Calculated properties

[PBEsol on HSE06 bands with spin–orbit coupling] ordered CdSe0.5Te0.5 in R3m, rhombohedral, uniaxially strained by -2% along [0001]: electron mobility (directional average, 300 K) = 883.5 cm²/Vs, electron mobility μe in the loading direction at T = 300 K = 899.2 cm²/Vs, mean electron mobility transverse to the applied stress at 300 K = 875.6 cm²/Vs, hole mobility μh at 300 K (averaged over directions) = 109.5 cm²/Vs, μh along the stress axis at 300 K = 31.12 cm²/Vs, 300 K mobility of holes averaged over directions perpendicular to the stress = 148.6 cm²/Vs
[PBEsol on HSE06 bands with spin–orbit coupling] CsNaAsH in P3m1, trigonal: electron mobility (directional average, 300 K) = 89.12 cm²/Vs, μn (⊥ c, T = 300 K) = 106.1 cm²/Vs, μe along c at 300 K = 55.22 cm²/Vs
[PBEsol on HSE06 bands with spin–orbit coupling] ordered Mg0.25Zn0.75O in P3m1, trigonal: electron mobility (directional average, 300 K) = 239.2 cm²/Vs, μn (⊥ c, T = 300 K) = 259.6 cm²/Vs, μe along c at 300 K = 198.3 cm²/Vs, electron mobility μe in the loading direction at T = 300 K = 198.3 cm²/Vs, mean electron mobility transverse to the applied stress at 300 K = 259.6 cm²/Vs
[PBEsol on HSE06 bands with spin–orbit coupling] SiSn in Imm2, -1.5% uniaxial strain along [001]: electron mobility (directional average, 300 K) = 2738 cm²/Vs, mean electron mobility transverse to the applied stress at 300 K = 2407 cm²/Vs, hole mobility μh at 300 K (averaged over directions) = 3135 cm²/Vs, μh along the stress axis at 300 K = 6076 cm²/Vs, 300 K mobility of holes averaged over directions perpendicular to the stress = 1665 cm²/Vs
[PBEsol on HSE06 bands with spin–orbit coupling] ordered YSc0.5In0.5N2 in R3m, rhombohedral: electron mobility (directional average, 300 K) = 229.1 cm²/Vs, μn (⊥ c, T = 300 K) = 247.7 cm²/Vs, μe along c at 300 K = 192.0 cm²/Vs, hole mobility μh at 300 K (averaged over directions) = 119.6 cm²/Vs, hole mobility within the (001) plane at 300 K = 115.0 cm²/Vs, μh (∥ c, 300 K) = 128.8 cm²/Vs
[PBEsol on HSE06 bands with spin–orbit coupling] calcium carbide-II: electron mobility (directional average, 300 K) = 58.21 cm²/Vs
[PBEsol on HSE06 bands with spin–orbit coupling] ordered In0.5Al0.5N in R-3m, rhombohedral, -0.8% isotropic strain within the (11-20) plane: electron mobility (directional average, 300 K) = 1019 cm²/Vs, average in-plane electron mobility at 300 K (strain plane) = 1034 cm²/Vs, cross-plane electron mobility (normal to the strained plane, 300 K) = 989.7 cm²/Vs, hole mobility μh at 300 K (averaged over directions) = 87.36 cm²/Vs, average hole mobility in the strained plane at 300 K = 108.1 cm²/Vs, hole drift mobility perpendicular to the plane of strain (T = 300 K) = 45.85 cm²/Vs
[PBEsol on HSE06 bands with spin–orbit coupling] AsNO in Cc: electron mobility (directional average, 300 K) = 95.32 cm²/Vs
[PBEsol on HSE06 bands with spin–orbit coupling] Sc2GaN3 in P-3m1, trigonal: electron mobility (directional average, 300 K) = 375.2 cm²/Vs, μn (⊥ c, T = 300 K) = 383.5 cm²/Vs, μe along c at 300 K = 358.8 cm²/Vs, average in-plane electron mobility at 300 K (strain plane) = 383.5 cm²/Vs, cross-plane electron mobility (normal to the strained plane, 300 K) = 358.8 cm²/Vs, hole mobility μh at 300 K (averaged over directions) = 204.6 cm²/Vs
[PBEsol on HSE06 bands with spin–orbit coupling] ZnO (zinc oxide) in R3m, rhombohedral: electron mobility (directional average, 300 K) = 366.3 cm²/Vs, μn (⊥ c, T = 300 K) = 372.0 cm²/Vs, μe along c at 300 K = 354.8 cm²/Vs; vs experiment: ZnO (hexagonal, P63mc): electron mobility = 96 cm²/(V s) (single crystal, 6.6e+17 carriers per cm³, along c, Hall mobility, hydrothermal, n-type); ZnO (wurtzite, P63mc): electron mobility = 150 cm²/(V s) (single crystal, in the basal plane, 300 K, Hall mobility); ZnO (zincite, P63mc): electron mobility = 200 cm²/(V s) (lattice mobility)
[PBEsol on HSE06 bands with spin–orbit coupling] GaBP2 in P-4m2, tetragonal, uniaxially strained by -1.6% along [100]: electron mobility (directional average, 300 K) = 1362 cm²/Vs, mean electron mobility transverse to the applied stress at 300 K = 1505 cm²/Vs
[PBEsol on HSE06 bands with spin–orbit coupling] ordered In0.5Ga0.5Se in Cm, monoclinic: electron mobility (directional average, 300 K) = 316.9 cm²/Vs, hole mobility μh at 300 K (averaged over directions) = 105.4 cm²/Vs
[PBEsol on HSE06 bands with spin–orbit coupling] BaAlSnH in P3m1, trigonal: electron mobility (directional average, 300 K) = 175.3 cm²/Vs, μn (⊥ c, T = 300 K) = 234.8 cm²/Vs, μe along c at 300 K = 56.28 cm²/Vs, hole mobility μh at 300 K (averaged over directions) = 668.8 cm²/Vs, hole mobility within the (001) plane at 300 K = 916.6 cm²/Vs
[PBEsol on HSE06 bands with spin–orbit coupling] ordered Si0.5Ge0.25Sn0.25 in Fmm2, orthorhombic: electron mobility (directional average, 300 K) = 4491 cm²/Vs, electron mobility μe in the loading direction at T = 300 K = 6450 cm²/Vs, mean electron mobility transverse to the applied stress at 300 K = 3512 cm²/Vs, hole mobility μh at 300 K (averaged over directions) = 2746 cm²/Vs, μh along the stress axis at 300 K = 1914 cm²/Vs, 300 K mobility of holes averaged over directions perpendicular to the stress = 3162 cm²/Vs
[PBEsol on HSE06 bands with spin–orbit coupling] ordered Sc0.75In0.25N in I4/mmm, tetragonal, uniaxially strained by -1% along [001]: electron mobility (directional average, 300 K) = 394.8 cm²/Vs, electron mobility μe in the loading direction at T = 300 K = 83.37 cm²/Vs, mean electron mobility transverse to the applied stress at 300 K = 550.5 cm²/Vs, hole mobility μh at 300 K (averaged over directions) = 154.7 cm²/Vs, μh along the stress axis at 300 K = 2.341 cm²/Vs, 300 K mobility of holes averaged over directions perpendicular to the stress = 230.9 cm²/Vs
[PBEsol on HSE06 bands with spin–orbit coupling] Mg3BN3 in P4/mmm, +1% biaxial strain in the (001) plane: electron mobility (directional average, 300 K) = 166.5 cm²/Vs, average in-plane electron mobility at 300 K (strain plane) = 200.1 cm²/Vs, cross-plane electron mobility (normal to the strained plane, 300 K) = 99.42 cm²/Vs